Compound & Space group & Theory & Remark & Energy of mixing from Ir7Cd and Ir7Al in the Fm-3m structure [meV/atom] \\
\hline
Al2 Cd1 Ir21 & Immm & GFN1-xTB (tight binding) & doubtful: it includes the strain energy of another functional's geometry & 12.51 \\